Computed values

PBEsol on HSE06 geometries gives the Ta-Sc pair (Ta(Zr)–Sc(Zr)) in baddeleyite (ZrO₂) (charge -1, spin 1/2, about C1 symmetry, nucleus: Zr with 7 O at 2.06 to 2.26 Å, 3.47 Å from the atom with the most spin) (remark: not checked against measurements) a quadrupole coupling eQVzz/h of ⁹¹Zr of -22.8 MHz.